crystal, symmetry, method, reflectivity at 450 nm [%], reflectivity at 550 nm [%], reflectivity at 633 nm [%], reflectivity at 650 nm [%]
LuZn12, "I4/mmm, tetragonal", r²SCAN, 72, 66, 61, 60
MgInSn2, "P4/mmm, tetragonal", r²SCAN, 84, 84, 82, 82
Er3Cu4Si4, Immm, r²SCAN, 47, 45, 50, 50
ZrMn4Al, "F-43m, cubic", r²SCAN, 54, 61, 64, 64
ZrNiPt, "Cmcm, orthorhombic", r²SCAN, 53, 59, 60, 60
NiCu5Al6, Cmmm, r²SCAN, 70, 70, 69, 69
Ca6AuSb2, "P-62m, hexagonal", r²SCAN+rVV10, 26, 34, 41, 42
Mg5In2Sn2, "C2/m, monoclinic", r²SCAN, 75, 73, 71, 71
Ni3Sb2, "Ibam, orthorhombic", r²SCAN, 54, 57, 59, 59
IrAu5Zn6, C2/m, r²SCAN, 56, 63, 72, 74
La6IrP2Se3, "C2/m, monoclinic", r²SCAN+rVV10, 33, 30, 22, 20
BaHf4Se8, "R-3m, rhombohedral", r²SCAN+rVV10, 32, 31, 23, 21